DFT results

According to DFT-PBEsol, CaMgSi2N4 [I-4] (remark: without LO-TO splitting) has a highest Γ-point phonon frequency of 881 cm^-1.

At the PET-OMAD-S (machine-learned potential) level, Hf<sub>6</sub>NiGe<sub>2</sub> [P-62m] (+1% uniaxial strain along [0001]) (remark: without LO-TO splitting) shows a highest Γ-point phonon frequency of 225 cm^-1.